First-principles data

Q: What does HSE06 hybrid DFT give for a copper-on-niobium substitution in ferroelectric LiNbO3 (Δμi = 0 for all elements, relative to the elemental phases) (remark: a hybrid suits this metal reservoir poorly; not checked against measurements)?
A: The formation energy with the Fermi level at midgap is 9.74 eV, the stable charge state q at midgap EF is -3 e, the formation energy (charge +3, Fermi level at VBM) is 7.16 eV, the formation energy (charge +1, Fermi level at VBM) is 10.00 eV, the formation energy (charge -2, Fermi level at VBM) is 15.33 eV and the formation energy (charge -3, Fermi level at VBM) is 17.44 eV.

Q: What does r²SCAN with HSE06 band edges give for interstitial As in ferroelectric LiTaO3 (R3c) (in the growth that favours it most, with chemical potentials relative to the elements of 0 eV for As) (remark: a lower state may be missing; an unsure finite-size correction; the guest may have taken a host atom's site; not checked against measurements)?
A: The formation energy with the Fermi level at midgap is 1.10 eV.

Task: estimate the HSE06 hybrid DFT result for K on Zr's site in HfZrO4 (P-1) (an ordered alloy, with the pure elements as reservoirs) (remark: a hybrid suits this metal reservoir poorly; not checked against measurements).
Answer: formation energy with the Fermi level at midgap 9.40 eV, stable charge state q at midgap EF -3 e, formation energy (charge +1, Fermi level at VBM) 12.02 eV, formation energy (charge 0, Fermi level at VBM) 12.92 eV, formation energy (charge -1, Fermi level at VBM) 14.28 eV and formation energy (charge -3, Fermi level at VBM) 17.57 eV

Task: estimate the r²SCAN+rVV10 with HSE06 band edges result for a gold-on-molybdenum substitution in rhombohedral MoS2 (Δμi = 0 for all elements, relative to the elemental phases) (remark: not checked against measurements).
Answer: formation energy with the Fermi level at midgap 7.09 eV and stable charge state q at midgap EF -1 e

Q: What does rev-vdW-DF2 with HSE06 band edges give for Re on Cd's site in wurtzite CdSe (P63mc) (with the pure elements as reservoirs) (remark: not checked against measurements)?
A: The formation energy with the Fermi level at midgap is 3.82 eV and the stable charge state q at midgap EF is 1 e.

Task: estimate the HSE06 hybrid DFT result for a selenium-on-tellurium substitution in Bi3SbTe6 (R-3m) (ordered compound, not a random alloy, Wyckoff site 3a, 6 × Bi at d_avg = 3.26 Å, Δμi = 0 for every element i (relative to the pure element)) (remark: not checked against measurements).
Answer: formation energy with the Fermi level at midgap -0.23 eV, stable charge state q at midgap EF 0.00 e and formation energy (charge 0, Fermi level at VBM) -0.23 eV

Task: estimate the HSE06 hybrid DFT result for a palladium-on-zinc substitution in inverse spinel O4SnZn2 (P4_122) (Wyckoff site 4a, coordination number 6 with O ligands, mean distance 2.13 Å, each chemical potential equal to the energy per atom of the pure element) (remark: a hybrid suits this metal reservoir poorly; not checked against measurements).
Answer: formation energy with the Fermi level at midgap 2.47 eV, stable charge state q at midgap EF 2 e, formation energy (charge +2, Fermi level at VBM) -0.84 eV, formation energy (charge +1, Fermi level at VBM) 0.83 eV and formation energy (charge 0, Fermi level at VBM) 3.43 eV

Q: What does rev-vdW-DF2 with HSE06 band edges give for an iron-on-niobium substitution in ζ-Nb2O5 (Δμi = 0 for all elements, relative to the elemental phases) (remark: not checked against measurements)?
A: The formation energy with the Fermi level at midgap is 6.85 eV and the stable charge state q at midgap EF is -1 e.

Task: estimate the HSE06 hybrid DFT result for a palladium-on-bismuth substitution in BiSbTe3 (P2/m) (atomically ordered alloy, each species in equilibrium with its pure elemental phase) (remark: an unsure finite-size correction; a hybrid suits this metal reservoir poorly; not checked against measurements).
Answer: formation energy with the Fermi level at midgap 0.28 eV, stable charge state q at midgap EF -1 e, formation energy (charge 0, Fermi level at VBM) 0.48 eV, formation energy (charge -1, Fermi level at VBM) 0.60 eV and formation energy (charge -3, Fermi level at VBM) 1.41 eV

Q: What does HSE06 hybrid DFT give for a germanium-on-aluminum substitution in AlGa3P4 (P-43m) (atomically ordered alloy, each species in equilibrium with its pure elemental phase) (remark: not checked against measurements)?
A: The formation energy with the Fermi level at midgap is 1.57 eV, the stable charge state q at midgap EF is 1 e, the formation energy (charge +1, Fermi level at VBM) is 0.42 eV and the formation energy (charge 0, Fermi level at VBM) is 2.62 eV.

Q: What does rev-vdW-DF2 with HSE06 band edges give for a nitrogen-on-oxygen substitution in MgO2Zn (Pmc2_1) (ordered alloy, Wyckoff position 2a, neighbors: 2 Mg + 2 Zn, mean distance 1.98 Å, elemental reservoirs) (remark: not checked against measurements)?
A: The formation energy with the Fermi level at midgap is 5.34 eV and the stable charge state q at midgap EF is 0.00 e.

Task: estimate the rev-vdW-DF2 with HSE06 band edges result for a copper-on-zirconium substitution in zircon-type O4SiZr (Δμi = 0 for all elements, relative to the elemental phases) (remark: not checked against measurements).
Answer: formation energy with the Fermi level at midgap 10.34 eV and stable charge state q at midgap EF -2 e